Computed values

cubic CdTe, +2.4% biaxial strain in (001), no Poisson relaxation / PET-OMAD-S (machine-learned potential) / strain-induced change in total energy: 10.16 meV atom⁻¹ / mean biaxial stress (tension positive): 1.851 GPa